Simulation summary

AlSb (F-43m) with O on 6.25% of the Sb sites (1.1×10²¹ cm⁻³), periodic array of neutral dopants, at the undoped r2SCAN+rVV10 lattice, site symmetry 3m, no spin-orbit coupling | TASK on r²SCAN geometries (remark: not checked against measurements) | calculated second-lowest majority-spin impurity band in the forbidden gap, mean energy relative to the valence band edge 1.93 eV | calculated bottom of the second-lowest in-gap impurity band in the majority-spin channel, referenced to the valence band maximum 1.66 eV | calculated upper edge of the second-lowest majority-channel impurity band within the gap, above the valence-band edge 2.09 eV | occupation of the second-lowest majority-spin in-gap impurity band 0.0 % | fraction on the oxygen atom of the second-lowest majority-spin impurity band in the gap 5 % | weight of the second-lowest majority-spin in-gap impurity band on the atoms neighboring O 28 %